Calculated properties

crystal, symmetry, system, experimental value, theory, remark, result
orthorhombic lanthanum nickel silicide LaNiSi2(001) surface, Cmcm, film 6.2 angstroms in thickness, -, MACE-MPA-0 (machine-learned potential), -, surface energy per unit area 1.24 J/m2
pyrite-type osmium diselenide, -, -, -, PBEsol, doubtful, density of states N(E) averaged over approximately E_F ± 0.4 eV 0.083 states/eV per atom
AuGaAl intermetallic, -, "(110)-oriented film, ~11 Å thick, outermost Al replaced by Mg", -, r2SCAN+rVV10, -, workfunction 4.31 eV
orthorhombic CoNiAl2 intermetallic, Cmcm, "(001) slab, film 8.2 angstroms in thickness", -, PBE, -, workfunction 4.80 eV
monoclinic magnesium mercury zinc oxide MgHg2Zn3O6, C2, -, -, PBEsol, -, mean Mg–neighbor distance (4 nearest neighbors) 1.986 Å; mean Hg–neighbor distance (4 nearest neighbors) 2.248 Å
Mg4Zn3O7, C2/m, "(100) surface, 9.5 Å film", -, r2SCAN+D3(BJ)-ATM, -, conduction band minimum below the vacuum level 2.26 eV
ScAlSi2O7, C2, -, -, r2SCAN0, -, theoretical band-gap energy 7.77 eV
Ti5C2N3, R-3m, "neutral O interstitial, 40-atom cell", -, PBEsol, -, density of states N(E) averaged over approximately E_F ± 0.4 eV 0.321 states/eV per atom
cubic magnesium telluride (MgTe), F-43m, "substitutional Bi impurity at the Te site, 1 out of 16", -, PBE, -, total magnetic moment per cell 0.996 μ_B; largest local magnetic moment (spin contribution) 0.268 μ_B
orthorhombic Y4SO5, P21212, -, -, LDA, doubtful: it includes the strain energy of another functional's geometry, ΔH_f -3.58 eV/atom
orthorhombic YSc3AlInN6, Pmm2, -, -, PET-OMat-S (machine-learned potential), -, ΔH_f -1.31 eV/atom
rhombohedral titanium tantalum niobium carbide TiTa2NbC4(11-20) surface, R3m, film 7.9 angstroms in thickness, -, PBE, -, theoretical band-gap energy 0.00 eV
Hf5CP4, I4/m, -, -, PET-OMat-S (machine-learned potential), -, mean atomic volume 16.9 Å³ per atom
rhombohedral iron platinum silicide FePtSi4, R-3m, -, -, PET-OMat-S (machine-learned potential), -, bulk modulus B_0 153 GPa
InAlP2, P3m1, -, -, TPSS, -, average electron effective mass 0.36 mₑ
WC-type NbN, P-6m2, -, NbN (phase not stated): formation enthalpy -235.1 kJ/mol (298 K), PBE, doubtful: it includes the strain energy of another functional's geometry, ΔH_f -1.17 eV/atom
monoclinic In3Al2GaS2Se4, Cm, -, -, PBE0@PBE, -, theoretical band-gap energy 2.36 eV
monoclinic yttrium niobate (YNbO4), P2/c, "(001) slab, film 10.6 angstroms in thickness", -, vdW-DF-cx, -, conduction band minimum below the vacuum level 3.87 eV
monoclinic Mg4PdZn intermetallic, C2/m, "(100) slab, film 15.1 angstroms in thickness", -, PBE, -, surface energy per unit area 0.71 J/m2
GaAlAsSb, R3m, "(11-20) surface, 4.2 Å film", -, PBE, -, average nearest-neighbor distance 2.487 Å; extent of the slab's atomic coordinates along the surface normal 2.939 Å; separation of the closest pair of atoms 2.424 Å
HfVO4, Cmmm, "(010) surface, 10.0 Å film", -, PBE, doubtful, spin polarisation in the vicinity of the Fermi level 100 %
orthorhombic SnSiO4(110) surface, C2221, film 5.1 angstroms in thickness, -, SevenNet-0 (machine-learned potential), -, surface energy per unit area 0.37 J/m2
cubic tin silicide SnSi7, P-43m, "neutral vacancy on the Sn sublattice, 32 atoms/cell", -, AM05, -, theoretical gap between the highest occupied and lowest unoccupied levels 0.000 eV
Hf2S3Se, Cm, "sheet, 2 layers", -, PBE0@PBE, -, ionization energy 6.88 eV